Crystal, Case, Functional, Remark, Result
interstitial H near the interface of SiO2 on Si(001) (model 2), "3.9 Å into the amorphous SiO2 from interface 1, bonded to 1 H at charge +1, bonded to 1 H at charge -1", TASK, one site in one model; one charge is only metastable; its rebonding leaves an atom further out short of a bond; the defect moves or rebonds away from this site; the same calculation in HSE06 missed its lab check, "ε(+1/0) − E_VBM, Si -0.03 eV"
H interstitial close to the Si(001)/HfSiO₄ interface, "d = 7.9 Å into Si, interface 2, lower Si (001)/HfSiO₄, q = +1: bonded to 2 Si, q = -1: bonded to 1 Si", TASK, one site in one model; the same calculation in HSE06 missed its lab check, "ε(+1/-1) − E_VBM, Si 0.62 eV"